DFT results

Formula; Symmetry; System; Theory; Largest F–ligand distance in the first coordination shell [Å]; Strain along the (001) plane normal [%]
PHF₂; P2₁2₁2₁; (001) plane strained biaxially by -2.25%; r²SCAN+D3(BJ); 1.614; 0.708